{"compound": "vacant oxygen site near the boundary between amorphous SiO₂ and the (2̄01) face of β-phase Ga₂O₃", "system": "d = 3.0 Å from interface 1 into a-SiO₂, local coordination 2 × Si", "method": "HISS", "remark": "one site in one model; not converged with the cell's size; the same calculation in HSE06 missed its lab check", "effective correlation energy U for defect charge q = +1 [eV]": -2.75}
{"compound": "N at the O site near the SiO₂-on-GaN polar-face interfaces", "system": "1.2 Å deep in a-SiO₂ on N-face GaN (0001̄), interface 2, 2 Si neighbours", "method": "r²SCAN", "remark": "one site in one model; includes a wider rearrangement of the stack; not converged with the cell's size; the same calculation in HSE06 missed its lab check", "effective correlation energy U for defect charge q = +1 [eV]": 1.76, "effective correlation energy U for defect charge q = 0 [eV]": -0.54}
{"compound": "substitutional N on an O site near the amorphous Al₂O₃/amorphous InGa₃Zn₂O₈ interface", "system": "mixed Al/Ga coordination (2 Al, 1 Ga), 1.8 Å inside a-Al₂O₃ from interface 1", "method": "HSE06", "remark": "one site in one model; includes a wider rearrangement of the stack; not converged with the cell's size; this method missed its lab check", "effective correlation energy U for defect charge q = +2 [eV]": 0.68}
{"compound": "interstitial H near the interface of HfO2 on Ge(001)", "system": "0.5 Å into the Ge from interface 2, the lower (001) face of Ge against HfO2, bonded to 1 O at charge +1, bonded to 1 O at charge -1", "method": "HSE06", "remark": "one site in one model; the H stays a proton, with its electrons on the stack's own atoms; its depth differs with its charge; this method missed its lab check", "effective correlation energy U for defect charge q = 0 [eV]": -4.84}
{"compound": "N on O's site near the interface of amorphous HfO2 on amorphous In3GaZn2O8", "system": "0.5 Å into the amorphous In3GaZn2O8 from interface 1, at a site bonded to 1 Ga + 1 Hf + 1 Zn", "method": "TASK", "remark": "one site in one model; includes a wider rearrangement of the stack; not converged with the cell's size; the same calculation in HSE06 missed its lab check", "effective correlation energy U for defect charge q = +2 [eV]": -0.82, "effective correlation energy U for defect charge q = +1 [eV]": -0.73}
{"compound": "N_Si near the SiO₂/Si(001) interface", "system": "site with 4 bonded Si neighbours, 1.4 Å into Si from interface 2", "method": "HSE06", "remark": "one site in one model; this method missed its lab check", "effective correlation energy U for defect charge q = 0 [eV]": 0.76}
{"compound": "In vacancy near the Al₂O₃/As-terminated In₀.₅Ga₀.₅As(001) interface", "system": "in In₀.₅Ga₀.₅As, 8.4 Å off interface 2, lower face (001) of In₀.₅Ga₀.₅As terminated by As against Al₂O₃, bonded to 4 As", "method": "TASK", "remark": "one site in one model; the defect moves or rebonds away from this site; not converged with the cell's size; the same calculation in HSE06 missed its lab check", "effective correlation energy U for defect charge q = +2 [eV]": -0.43, "effective correlation energy U for defect charge q = +1 [eV]": 1.00}
{"compound": "N on Si's site near the interface of pseudomorphic Si0.75Ge0.25 on Si(001)", "system": "site with 4 bonded Si neighbours, 3.7 Å into Si from interface 1", "method": "HSE06", "remark": "one site in one model; this method missed its lab check", "effective correlation energy U for defect charge q = 0 [eV]": 0.45}